Calculated properties

compound	space group	functional	result
Ag6BrCl5	#156	r²SCAN+rVV10 shifted to the HSE06 gap	index of refraction at 589 nm for light polarized perpendicular to the c-axis 2.06; n (E ∥ c, λ = 589 nm) 1.99
RaIr2O6	P-31m	r²SCAN shifted to the HSE06 gap	index of refraction at 589 nm for light polarized perpendicular to the c-axis 5.39; n (E ∥ c, λ = 589 nm) 2.33
TlAgMnCl4	#11	r²SCAN+U+rVV10 shifted to the HSE06 gap	refractive index along the b axis at 589 nm 1.93; index of refraction at 589 nm approximately perpendicular to the bc-plane 1.95; principal refractive index at 589 nm (axis inclined 9° to c) 2.02
Tl2RuBr2Cl4	C2/m	r²SCAN+rVV10 shifted to the HSE06 gap	n(589 nm) at 31° from the a axis 2.32; refractive index along the b axis at 589 nm 2.76; principal refractive index at 589 nm (axis inclined 15° to c) 2.86
LiGdSe2	#141	r²SCAN shifted to the HSE06 gap	index of refraction at 589 nm for light polarized perpendicular to the c-axis 2.74; n (E ∥ c, λ = 589 nm) 2.70
SrCaZr8(PO4)12	#2	r²SCAN shifted to the HSE06 gap	n (E ∥ c, λ = 589 nm) 1.67; refractive index along the a axis at 589 nm 1.67; index of refraction at 589 nm for polarization perpendicular to the ac-plane 1.68
Cu2MnCl6	P21/c	r²SCAN+U shifted to the HSE06 gap	n(589 nm) at 32° from the a axis 1.52; principal refractive index at 589 nm (axis inclined 56° to c) 2.10; refractive index along the b axis at 589 nm 2.31
GaCrMoO6	#102	r²SCAN+U shifted to the HSE06 gap	index of refraction at 589 nm for light polarized perpendicular to the c-axis 2.75; n (E ∥ c, λ = 589 nm) 2.82
La3MnFeS7	#173	r²SCAN shifted to the HSE06 gap	index of refraction at 589 nm for light polarized perpendicular to the c-axis 2.82; n (E ∥ c, λ = 589 nm) 2.78
ordered WSe0.5S1.5	#187	r²SCAN shifted to the HSE06 gap+SOC	index of refraction at 589 nm for light polarized perpendicular to the c-axis 4.38; n (E ∥ c, λ = 589 nm) 3.10
LiTmIn2Cl6	P21/c	r²SCAN+rVV10 shifted to the HSE06 gap	refractive index along the b axis at 589 nm 2.04; index of refraction at 589 nm approximately perpendicular to the bc-plane 2.05; principal refractive index at 589 nm (axis inclined 5° to c) 2.05
SrPd2F8	C2/m	r²SCAN shifted to the HSE06 gap	refractive index along a* (λ = 589 nm) 1.72; refractive index along the b axis at 589 nm 1.77; n (E ∥ c, λ = 589 nm) 2.44
KCa(CO3)F	#187	r²SCAN shifted to the HSE06 gap	index of refraction at 589 nm for light polarized perpendicular to the c-axis 1.58; n (E ∥ c, λ = 589 nm) 1.47
NaTlCuBr3	#11	r²SCAN+rVV10 shifted to the HSE06 gap	n(589 nm) at 37° from the a axis 1.99; refractive index along the b axis at 589 nm 2.02; principal refractive index at 589 nm (axis inclined 23° to c) 2.04
MgVSiO5	#1	r²SCAN+U shifted to the HSE06 gap	RI (λ = 589 nm, close to the ac-plane normal) 1.90; n(589 nm) at 8° from the a axis 1.92; principal refractive index at 589 nm (axis inclined 8° to c) 2.11
Rb3Ce2ScTe6	C2/m	r²SCAN+rVV10 shifted to the HSE06 gap	refractive index at 589 nm normal to the ab plane 2.30; refractive index along the b axis at 589 nm 2.48; refractive index along the a axis at 589 nm 2.49
Na3Sr3Sb2P	#189	r²SCAN+rVV10 shifted to the HSE06 gap	index of refraction at 589 nm for light polarized perpendicular to the c-axis 3.40; n (E ∥ c, λ = 589 nm) 3.42
ordered Sn0.5Ge0.5O2	#65	r²SCAN shifted to the HSE06 gap	refractive index along the a axis at 589 nm 1.95; refractive index along the b axis at 589 nm 1.95; n (E ∥ c, λ = 589 nm) 2.03
Tl2PbCeS4	#10	r²SCAN+rVV10 shifted to the HSE06 gap	principal refractive index at 589 nm (axis inclined 31° to c) 3.12; refractive index along the b axis at 589 nm 3.18; n(589 nm) at 13° from the a axis 3.25
Li3Y2AlS6	#12	r²SCAN shifted to the HSE06 gap	refractive index at 589 nm normal to the ab plane 2.35; refractive index along the a axis at 589 nm 2.49; refractive index along the b axis at 589 nm 2.49
ordered Mg0.2Zn0.8S	#156	r²SCAN shifted to the HSE06 gap	index of refraction at 589 nm for light polarized perpendicular to the c-axis 2.29; n (E ∥ c, λ = 589 nm) 2.30
Tl2NbOF5	#107	r²SCAN+rVV10 shifted to the HSE06 gap	index of refraction at 589 nm for light polarized perpendicular to the c-axis 1.82; n (E ∥ c, λ = 589 nm) 1.89
LiMg4Ru2H13	#194	r²SCAN shifted to the HSE06 gap	index of refraction at 589 nm for light polarized perpendicular to the c-axis 2.14; n (E ∥ c, λ = 589 nm) 2.08
KTl2CdCl5	#71	r²SCAN+rVV10 shifted to the HSE06 gap	refractive index along the a axis at 589 nm 1.89; refractive index along the b axis at 589 nm 1.89; n (E ∥ c, λ = 589 nm) 1.97
Tl3Pr2TbS6	#12	r²SCAN+rVV10 shifted to the HSE06 gap	refractive index along the b axis at 589 nm 2.76; refractive index along the a axis at 589 nm 2.76; refractive index at 589 nm normal to the ab plane 2.81
AuGaS2	R-3m	r²SCAN shifted to the HSE06 gap	index of refraction at 589 nm for light polarized perpendicular to the c-axis 2.94; n (E ∥ c, λ = 589 nm) 3.20
HgAsBr	P21/m	r²SCAN+rVV10 shifted to the HSE06 gap	n(589 nm) at 7° from the a axis 2.47; refractive index along the b axis at 589 nm 2.89; n(589 nm) nearly ⊥ ab 3.52
Rb2CdZnCl6	#148	r²SCAN+rVV10 shifted to the HSE06 gap	index of refraction at 589 nm for light polarized perpendicular to the c-axis 1.83; n (E ∥ c, λ = 589 nm) 1.82
PaSnSe3	#11	r²SCAN+rVV10 shifted to the HSE06 gap	index of refraction at 40° to the b-axis for a wavelength of 589 nm 2.69; principal refractive index at 589 nm (axis inclined 25° to c) 2.81; n(589 nm) at 54° from the a axis 2.92
Rb2NaTiCl6	C2/m	r²SCAN+U+rVV10 shifted to the HSE06 gap	n(589 nm) at 28° from the a axis 1.71; refractive index along the b axis at 589 nm 1.72; principal refractive index at 589 nm (axis inclined 29° to c) 1.73
Ca3NS	C2/c	r²SCAN shifted to the HSE06 gap	n(589 nm) at 42° from the a axis 2.12; principal refractive index at 589 nm (axis inclined 34° to c) 2.62; refractive index along the b axis at 589 nm 2.67
Rb4PoO4	P-1	r²SCAN shifted to the HSE06 gap	principal refractive index at 589 nm (axis inclined 43° to c) 1.84; n(589 nm) at 34° from the a axis 1.91; index of refraction at 25° to the b-axis for a wavelength of 589 nm 1.96